Computed values

diamond(100)-(2×1), with one H on each dimer atom, etch step (*C)2(*CH)CH → the surface without it + CH2(g) (CH2 leaving, with its neighbour's H), 1.01 nm² cell by rev-vdW-DF2//r2SCAN+rVV10 (remark: r2SCAN+rVV10 missed its lab check on barriers; a spin crossing wasn't calculated; for the first to leave a perfect terrace; its electronic state is in doubt; no saddle was found; other bonds change too) => activation barrier 10.58 eV
ferroelectric Pca2_1 Hf₀.₅Zr₀.₅O₂(001) film sandwiched between W(110) electrodes under short-circuit conditions, 8 cation planes thick, ordered alloy, bcc W strained to fit the film, abrupt single-domain model, polarization counted from cubic fluorite, with Mo in place of all the outermost cations and 1 O added for each outermost cation at its top interface, at the bottom electrode by RPBE on r2SCAN+rVV10 geometries (remark: the same calculation in r2SCAN+rVV10 missed its lab check; sensitive to spin; includes any change in the interface's bonding) => change in the electron barrier on polarization switching (pointing away from the electrode minus toward it) -0.45 eV
amorphous In-Ga-Zn oxide (In:Ga:Zn = 3:2:1), O atom (neighbours Ga at 1.92 Å (which has 4 O), Ga at 1.96 Å (4 O), Ga at 1.97 Å (4 O), In at 2.45 Å (6 O); 2.22 Å from the defect) at an O vacancy (charge +2; the missing O was bonded to 1 In and 2 Ga; nearest metals Ga at 1.9 Å, Ga at 2.1 Å, In at 2.1 Å, In at 3.3 Å and Ga at 3.5 Å) by DFT (r2SCAN) (remark: such values missed their lab check; a learned potential made the glass; includes a lasting rearrangement of the glass) => quadrupole coupling C_Q of ¹⁷O 2.97 MHz, field-gradient asymmetry η 0.16
alpha-Al2O3 (R-3c), W on Al's site, net spin 1 μB at charge +2 and 2 μB at charge +1 by hybrid DFT (HSE06) (remark: a lower state was found; such barriers missed their lab check, and real ones can be far lower) => Marcus capture barrier (hole capture at charge +1) 0.82 eV
RuAl (Pm3̄m), random distribution of Pd on the Ru sublattice, 11.8 defects per 100 lattice sites, i.e. 24% of the Ru sublattice by DFT (PBEsol) => shortest distance from Pd to the nearest Pd 2.92 Å, shortest distance from Pd to the nearest Ru 2.92 Å, shortest distance from Pd to the nearest Al 2.54 Å, shortest distance from Ru to the nearest Ru 2.93 Å, shortest distance from Ru to the nearest Al 2.50 Å, shortest distance from Al to the nearest Al 2.78 Å
monoclinic ZrO₂ (P2₁/c), Zr-site Tc (TcZr), in the q = +3 charge state by DFT (r2SCAN) (remark: such values missed their lab check, which had only other elements) => initial-state Zr 3d binding-energy shift from the perfect crystal (one atom 4.0 Å from the defect's centre) 0.71 eV
reaction Ni(dmap)2* → Ni(CH3N(CH3)CH2C(CH3)O)(dmap)* + H* on Al/Ni-terminated NiAl(110) precovered with 4.9 Al(CH3) per nm², 1.64 nm² cell, dmap: 1-dimethylamino-2-propoxide by r2SCAN+rVV10//rev-vdW-DF2 (remark: this method puts whole depositions too far uphill; the layer rearranges into a higher form than its reference, and a lower one may exist; an adsorbed state may be short-lived; close to its periodic image, so may depend on the cell's size) => reaction energy (each species adsorbed separately) 0.30 eV
amorphous La2Si2O7, reaction La-O + NH3 → La-NH2 + H-O of one molecule with one La-O bond, at one 2.68 Å bond picked as typical, with the attacked La bonded to 7 O, and the leaving O to 1 Si and 3 La at angles of 88°, 102° and 105° to the bond by transition-state theory on r2SCAN+rVV10 (remark: not checked against measurements; a learned potential made the glass; other bonds change too; the search is unsure in glasses with a metal; rough, as the saddle's unstable mode wasn't resolved; a higher saddle may lie on the way; no tunnelling or back reaction) => log10 of the rate constant in s⁻¹ (once the molecule is beside the bond, 400 °C) 7.3, log10 of the rate constant in s⁻¹ (once the molecule is beside the bond, 900 °C) 9.7